{"compound": "HfAuIn", "space_group": "P-6m2, #187", "system": "(11-20)-oriented surface, 11.7 Å thick film", "method": "BEEF-vdW", "remark": "doubtful: it includes the strain energy of another functional's geometry", "surface energy [J/m2]": 1.12}